{"compound": "Pt5Ag(100) slab", "space_group": "Cmmm, No. 65", "system": "7.9 Å film", "method": "hybrid DFT (HSE06)", "remark": "doubtful: it includes the strain energy of another functional's geometry", "surface energy γ [J/m²]": 1.77}